[DFT-r2SCAN] ordered LaYAl0.5Ga1.5 [#115]: enthalpy of formation = -0.59 eV atom⁻¹
[DFT (LDA)] Ba3Cl2Si [#71] (remark: doubtful: it includes the strain energy of another functional's geometry): enthalpy of formation = -1.54 eV atom⁻¹
[rVV10] VSe2H [R3m]: enthalpy of formation = -0.47 eV atom⁻¹
[SCAN] K3Ag3SbAs [R3m] (remark: doubtful: it includes the strain energy of another functional's geometry): enthalpy of formation = -0.42 eV atom⁻¹
[SevenNet-l3i5 (machine-learned potential)] Nb2O6Sn [#12]: enthalpy of formation = -2.25 eV atom⁻¹
[DFT-HSE06] NaBTiO4 [I-4]: enthalpy of formation = -2.70 eV atom⁻¹
[DFT-PBEsol] CsHfTe5U [#51]: enthalpy of formation = -0.78 eV atom⁻¹
[optPBE-vdW] TaW2Mo8 [C2/m] (remark: doubtful: it includes the strain energy of another functional's geometry): enthalpy of formation = -0.05 eV atom⁻¹